When PbSnO3/Ba0.5Sr0.5HfO3 on LaInO3(001) is calculated with a dielectric-dependent hybrid+SOC (remark: this method failed a lab check: barrier for electrons), the conduction-band edge of the second layer above that of the first layer is 2.26 eV.